AlH3Cl* + RuCl3* → RuHCl3* + AlH2Cl* on Ru(0001) / optB88-vdW//rev-vdW-DF2 (remark: the same calculation in rev-vdW-DF2 missed its lab check; only an estimate, as no saddle converged) / activation barrier from the separately adsorbed reactants: 0.61 eV